Ni2MnSe3 in P63/mmc
functional: r²SCAN+rVV10
net spin moment: 0.00 μB/atom

BaYO₄B in No. 174
functional: r²SCAN
net spin moment: 0.00 μB/atom

WScC in No. 129
functional: PBE
net spin moment: 0.04 μB/atom

NbMnBr₆ in No. 162
functional: r²SCAN+U
remark: the magnetic order is undecided
net spin moment: 0.50 μB/atom

LiCoF4 in P21
functional: r²SCAN
net spin moment: 0.00 μB/atom

MnCaCs₂F₆ in No. 123
functional: r²SCAN+U
net spin moment: 0.00 μB/atom

Sn₃GdN₅ in No. 63
functional: PBE
net spin moment: 0.00 μB/atom

SnMgP₂ in No. 65
functional: r²SCANh
net spin moment: 0.00 μB/atom

PdBi2 in Cmce
functional: r²SCAN
net spin moment: 0.00 μB/atom

NaZrO₅As in No. 15
functional: r²SCAN+rVV10
net spin moment: 0.00 μB/atom

MnCoO₄H in No. 10
functional: PBE
net spin moment: 0.00 μB/atom

Au₃RbSe₂ in No. 194
functional: HSEsol
net spin moment: 0.00 μB/atom